Computed values

Q: What does ωB97X-D3(BJ) give for gaseous Si(OH)3(OMe) (name: trihydroxy(methoxy)silane)?
A: The Hirshfeld charge on the Si atom is 0.57 e, the Hirshfeld charge on each hydroxo ligand is -0.14 e and the Hirshfeld charge on the methoxo ligand is -0.15 e.

Task: estimate the PBEsol (partly with r²SCAN force constants) + T-matrix and Boltzmann transport result for Br on O's site in MgO (Fm-3m) (charge +1, no free-carrier scattering, 1e20 defects/cm³, 300 K, relaxation-time approximation) (remark: the same calculation in r2SCAN missed its lab check on dopants that give free carriers; the defect's scattering is probably a little low).
Answer: phonon frequency (below which 50% of the heat is carried) 5.7 THz and phonon mean free path (below which 50% of the heat is carried) 27 nm

Task: estimate the harmonic transition-state theory on RPBE//rev-vdW-DF2 result for the reaction Ti(cyclo[CCHCHCHCH])* → Ti* + cyclo[CCHCHCHCH]* on Si-terminated C54-TiSi2(111) (remark: the surface itself rearranges).
Answer: log10 of the backward rate constant in s⁻¹ (300 °C, per site at unit coverages) 12.0

Q: What does ωB97M-V/SMD//B3LYP-D4 with no outer waters give for [Ge(HO$_{2}$)$_{2}$(OH)$_{2}$(H$_{2}$O)] (solvent: water) (trigonal bipyramidal, singlet, ligand bound by 2 O, protonated at O ×2; ligand, in any protonation state: peroxide)?
A: The lowest Wiberg bond order from Ge to the ligand's O is 0.60, the highest Wiberg bond order from Ge to the ligand's O is 0.66, the lowest Wiberg bond order from Ge to hydroxide is 0.76, the highest Wiberg bond order from Ge to hydroxide is 0.77 and the Wiberg bond order from Ge to water is 0.33.

Q: What does DD-PBE0 on HSE06 geometries give for Mn substituting for In in c-diindium trioxide (charge 0, spin 2, on the In site with 6 O at a mean 2.19 Å, about C2 symmetry, nucleus: In with 6 O at 2.14 to 2.25 Å, 3.39 Å from the atom with the most spin, mean of 2 alike) (remark: the isotropic part lacks core polarization)?
A: The isotropic ¹¹⁵In hyperfine coupling a is 7.64 MHz and the axial ¹¹⁵In hyperfine coupling b (A∥ = a + 2b) is 0.50 MHz.

Task: estimate the r²SCAN+rVV10 on rescaled r²SCAN geometries result for an interstitial P atom in copper dialuminide (I4/mcm) (under 1 bar of P2, if no compound forms) (remark: not checked against measurements).
Answer: log10 of the solubility in P atoms per host atom (100 °C) -5.1, log10 of the solubility in P atoms per host atom (400 °C) -4.8 and log10 of the solubility in P atoms per host atom (800 °C) -4.6

Task: estimate the DFT-LDA result for Sn-doped monoclinic ZrO$_{2}$ (P21/c) with 3.12% of cation sites substituted (stress-free, one quasi-random Zr31SnO64 cell) (remark: not checked against measurements).
Answer: energy relative to the polar Pca21 phase -36.9 meV per formula unit

Task: estimate the HSE result for an interstitial N2 molecule in amorphous InGaZnO4 (at a site beside a void where it rests at charge 0 as an N2 molecule, with N bonded to no metal, and N bonded to Zn at 2.38 Å, Fermi level at the conduction band minimum, against N2 gas) (remark: a learned potential made the glass; not checked against measurements; without dispersion; one site in one model).
Answer: formation energy (charge 0) 1.51 eV

Task: estimate the r²SCAN result for an O atom (bonded to 3 Ga; 2.85 Å from the defect) at an O vacancy (charge +2; the missing O was bonded to 3 Ga; nearest metals Ga at 2.0 Å, Ga at 2.1 Å, Ga at 2.7 Å, Ga at 3.0 Å and Ga at 3.0 Å) in amorphous form of Ga$_{2}$O$_{3}$ (remark: such values missed their lab check; a learned potential made the glass).
Answer: quadrupole coupling C_Q of ¹⁷O 4.05 MHz and field-gradient asymmetry η 0.41

Q: What does HSE give for a Si vacancy adjacent to Ga substituting for Si in zincblende SiGe (an ordered alloy, net spin 1 μB at charge 0 and 0 μB at charge -1) (remark: the same atoms are lower as another defect; the spin is unsure; may be a broken-symmetry spin state; such values missed their lab check)?
A: The relaxation energy (charge 0, from the geometry of charge -1) is 0.07 eV, the Huang Rhys factor (charge 0, from the geometry of charge -1) is 6.0, the effective phonon energy (charge 0, along the 0/-1 configuration coordinate) is 11 meV, the relaxation energy (charge -1, from the geometry of charge 0) is 0.14 eV, the Huang Rhys factor (charge -1, from the geometry of charge 0) is 11 and the effective phonon energy (charge -1, along the 0/-1 configuration coordinate) is 12 meV.

Q: What does HSE06-D3(BJ)//r²SCAN+rVV10 give for the etch step (*N)SnF3 + H2O(g) → *NH + SnF3(OH)(g) (H2O breaking the last Sn-N back bond; once the site has reacted with 2 HF; Sn in place of the reacting Si atom; the site also has a dative bond to *NH; the site also has a dative bond to *NH2) on NH$_{2}$/NH-terminated β-Si$_{3}$N$_{4}$(0001) (6.0 NH$_{2}$/nm², 6.0 NH/nm²) (1.50 nm² cell)?
A: The calculated gap of the thin slab with its surface states (before the step) is 4.84 eV, the highest occupied level of the slab (before the step, relative to vacuum) is -5.92 eV, the lowest unoccupied level of the slab (before the step, relative to vacuum) is -1.08 eV, the calculated gap of the thin slab with its surface states (after the step, with any gaseous product gone) is 4.28 eV, the highest occupied level of the slab (after the step, with any gaseous product gone, relative to vacuum) is -5.05 eV and the lowest unoccupied level of the slab (after the step, with any gaseous product gone, relative to vacuum) is -0.77 eV.

Task: estimate the ωB97M-V/C-PCM//B3LYP-D4 result for the Ge–H bond-breaking reaction of Ge(SiH$_{3}$)(OH)$_{2}$–H, a cluster model for SiGe, with HF$_{2}$⁻(aq) (3 further explicit waters, etchant at 1 mol/L, associative path) (remark: this method missed its lab check; the change with temperature is unreliable; ωB97M-V's barriers for Ge and SiGe are far above those from measured etch rates).
Answer: log10 of the Eyring rate per bond in s⁻¹ (80 °C, 1 mol/L of etchant) -4.2

Task: estimate the PBE0-D3(BJ)//ωB97X-D3(BJ) result for O atom elimination from AsOCl$_{2}$ upon gas-phase electron capture to leave the AsCl$_{2}$⁻ anion (remark: not checked against measurements; a ground state's spin is unsure).
Answer: thermochemical threshold energy at 0 K 1.59 eV

Task: estimate the r²SCAN on HSE06 geometries result for a vacancy of O next to a vacancy of O in HfO2 (Pca21) (charge -1, spin 1/2, on the O site with 4 Hf at a mean 2.18 Å and the O site with 4 Hf at a mean 2.18 Å, about C1 symmetry, nucleus: Hf with 6 O at 2.06 to 2.22 Å, 3.4 Å from the atom with the most spin) (remark: hardly checked against measurements for such a metal; this charge is never the stable one; the electron may be partly the host's own; the orbital term is left out, and may be large; the isotropic part lacks core polarization).
Answer: isotropic ¹⁷⁷Hf hyperfine coupling a -18.2 MHz and axial ¹⁷⁷Hf hyperfine coupling b (A∥ = a + 2b) 1.43 MHz

Q: What does optB88-vdW//r²SCAN+rVV10 give for the reaction Ru(tmm)(CO)3 → Ru(tmm)(CO)2* + CO (Ru(tmm)(CO)3 = tricarbonyl(trimethylenemethane)ruthenium) at a full inhibitor layer of aniline (bound by aniline → C6H6N* + H*; 1.4 per nm²) on SiO$_{2}$ (amorphous, dried, strained exposed Si, 1.4 free OH/nm²) (1.45 nm² cell) (remark: not checked against measurements; an unconfirmed saddle; one patch of a glass that a learned potential made; the slab has a lower form)?
A: The transition-state energy (relative to the separated reactants) is 0.88 eV, the activation barrier (from the adsorbed state) is 1.74 eV and the shift of the transition-state energy by the inhibitor (inhibited less uninhibited surface, each at its best site) is -0.10 eV.

Task: estimate the PBEsol + transition-state theory with r²SCAN vibrations result for a Zr vacancy in zirconium monosilicide (Cmcm) (remark: the same calculation in r2SCAN missed its lab check on diffusion in compounds; a lower path may exist).
Answer: log10 of the defect's own diffusion coefficient in cm²/s at 300 °C (along a) -30.7

Q: What does r²SCAN+rVV10//rev-vdW-DF2 give for the dissociation step *Al(CH$_{3}$)$_{2}$F → *Al(CH$_{3}$)F + *CH$_{3}$ on the (110) facet of NiAl terminated by both Al and Ni (remark: the same calculation in rev-vdW-DF2 missed its lab check)?
A: The activation barrier from the adsorbed reactant is 0.22 eV and the energy of the transition state relative to the gas-phase reactant is -1.25 eV.

Q: What does optB88-vdW//rev-vdW-DF2 give for loss of one I atom from adsorbed SiI$_{3}$ to the surface, forming SiI$_{2}$* and I*, on Si-terminated NbSi$_{2}$(10-12) (remark: the same calculation in rev-vdW-DF2 missed its lab check)?
A: The activation barrier from the adsorbed reactant is 0.07 eV.

Task: estimate the DFT-LDA result for polar orthorhombic (Pca21) Hf0.5Zr0.5O2 with Dy on 6.25% of the cation sites and compensating vacancies on 1.56% of the O sites (stress-free, one quasi-random Hf15Zr15Dy2O63 cell, uniform polarization reversal with oxygen crossing the cation planes, through Pbcm) (remark: not checked against measurements).
Answer: switching barrier 144.7 meV per formula unit, energy of the reversed state relative to the start, with the dopants left in place 3.2 meV per formula unit and spontaneous polarization (half the charge switched along c) 66.2 μC/cm²

Task: estimate the ωB97M-V//ωB97X-D3(BJ) result for gaseous ZnMe(OMe) (name: methoxo(methyl)zinc) (remark: not checked against measurements; the ion is at best metastable).
Answer: adiabatic electron affinity -0.17 eV and anion vertical detachment energy 0.63 eV

Task: estimate the PBEsol + Boltzmann transport with a constant mean free path result for LiLaGe$_{2}$ (Pnma) (r2SCAN structure, axes b < a < c) (remark: the same calculation in r2SCAN missed its lab check; so anisotropic that a polycrystal's value can lie far from the mean).
Answer: ordinary weak-field Hall coefficient at 295 K (negative if electron-like) (field along a) 5.11 ×10⁻¹⁰ m³/C, ordinary weak-field Hall coefficient at 295 K (negative if electron-like) (field along b) -4.42 ×10⁻¹⁰ m³/C, ordinary weak-field Hall coefficient at 295 K (negative if electron-like) (field along c) 2.09 ×10⁻¹⁰ m³/C and ordinary weak-field Hall coefficient at 295 K (negative if electron-like) (averaged over directions) 0.927 ×10⁻¹⁰ m³/C

Task: estimate the RPBE on r²SCAN geometries result for Ti migration by the vacancy mechanism in TaN (P-6m2) (on Ta's site, paired with a vacancy of Ta) (remark: not checked against measurements; a lower path may be missing; activation energies built on it missed their lab check).
Answer: migration barrier (within the (001) plane) 3.46 eV and top of the highest hop in which the guest moves (above the lowest guest-vacancy pair) 2.64 eV

Task: estimate the r²SCAN+rVV10+SOC result for Te substitutional at the Se site of freestanding single-layer 1T-SnSe$_{2}$ (remark: one charge is never the lowest in HSE06 (negative U); such values missed their lab check).
Answer: transition level above valence band (+2/+1) -0.37 eV, transition level below conduction band (+2/+1) 1.44 eV, transition level relative to the vacuum level (+2/+1) -6.66 eV, transition level above valence band (+1/0) -0.16 eV, transition level below conduction band (+1/0) 1.24 eV and transition level relative to the vacuum level (+1/0) -6.46 eV

Q: What does r²SCAN+rVV10//rev-vdW-DF2 give for the cyclo-C(CC)CHCHCHCHCH adsorption structure on Mo(111) (remark: the same calculation in rev-vdW-DF2 missed its lab check)?
A: The formation energy (against CH4(g) and H2(g)) is 7.67 eV.